{"formula": "the gas-phase dissociation ScEt3⁻ (rearranged) → ScEt2 + C2H5⁻", "xc": "ωB97M-V//ωB97X-D3(BJ)", "remark": "not checked against measurements", "dissociation energy D_0 [eV]": 3.43}